Crystal, Symmetry, Method, Result
WRuPt4, C2/m, r2SCAN meta-GGA, elastic tensor component C46 -35.4 GPa
Be(NO3)2·4H2O, I-42d, r2SCAN+rVV10, average Bader volume per N atom 5.5 Å3; average Bader volume per H atom 1.5 Å3; average Bader volume per Be atom 1.3 Å3; average Bader volume per O atom 16.7 Å3
Hg2Cd2ZnTe5, I-4m2, GW (G₀W₀@r2SCAN), "theoretical smallest direct band-gap energy Eg,dir 0.89 eV; Z factor at the valence band edge 0.73; quasiparticle residue at the bottom of the conduction band 0.75; theoretical Eg (with SOC) 0.65 eV; theoretical spin-orbit-corrected direct band-gap energy 0.65 eV"
Cs2KCeBr6, Fm-3m, r2SCAN+U, electric field gradient Vzz at Cs 0.00 ×10²¹ V/m²; electric field gradient Vzz at K 0.00 ×10²¹ V/m²; electric field gradient Vzz at Ce 0.00 ×10²¹ V/m²; electric field gradient Vzz at Br 3.61 ×10²¹ V/m²; EFG asymmetry (Br) 0.00; magnitude of the Br quadrupole coupling constant 26.9 MHz